scalar-relativistic Hartree-Fock gives an isolated pair of neutral Xe and La atoms (lowest electronic state found, head-on collision, by centre-of-mass energy) (remark: not checked against measurements) a closest-approach distance at 1000 eV of 0.757 Å and a closest-approach distance at 3000 eV of 0.540 Å.
PBEsol on rescaled r2SCAN geometries (VASP) predicts that Zr substituting for Ga at the (110) antiphase boundary in gallium antimonide (GaSb) [F-43m, #216] (q = +1) (remark: not checked against measurements) has an E_seg at the site nearest the fault plane, negative for binding of 0.463 eV and a segregation energy at the lowest-energy site near the fault (negative = bound) of -0.028 eV.